Computed values

The (100) surface of HfTi2Si2 (space group P4/mbm) (10.3 Å film) was studied in MACE-MPA-0 (machine-learned potential), where its specific surface energy equals 2.28 J m⁻². Within HSE06, the (100) surface of LaPdZnGa2 (space group I-4m2) (8.7 Å film) (remark: doubtful: it includes the strain energy of another functional's geometry) is found to have a specific surface energy of 1.16 J m⁻². The (100) surface of Sc4Bi2O (space group I4/mmm) (4.3 Å film) was studied in PBEsol, where its specific surface energy equals 1.06 J m⁻². Within vdW-DF2, the (010) surface of ZnO (space group Pbca) (9.6 Å film) (remark: doubtful: it includes the strain energy of another functional's geometry) is found to have a specific surface energy of 0.88 J m⁻². A (112̄0) slab of CoPdNi₂ (space group P3m1) (6.4 Å thick film) was studied in PBEsol, where its specific surface energy equals 2.26 J m⁻². Within PBEsol, a (010) slab of ordered Bi₂S₂.₅Se₀.₅ (space group C2/m) (8.1 Å thick film) is found to have a specific surface energy of 0.32 J m⁻². The (100) surface of Pt3In (space group I4/mmm) (4.1 Å film) was studied in r2SCAN+SOC, where its specific surface energy equals 1.59 J m⁻². Within WC, a (101̄0) slab of CaCu₂Si (space group P6₃/mmc) (7.0 Å thick film) (remark: doubtful: it includes the strain energy of another functional's geometry) is found to have a specific surface energy of 1.63 J m⁻².